Simulation summary

Zn6Au4Ba (P-6m2, No. 187)
functional: r2SCAN
permittivity at 633 nm (ε1): -19
permittivity at 633 nm (ε2): 17